Calculations on Ni at the Σ3 (112)[1-10] CTB in BCC Mo (substitutional solute on the Mo site, 2.74 atoms nm⁻²) with r2SCAN yield a min. Ni-Mo interatomic distance, d_min of 2.65 Å, a Bader charge of the Ni solute of -0.49 e and a GB expansion along the plane normal, referenced to the clean GB of -0.10 Å.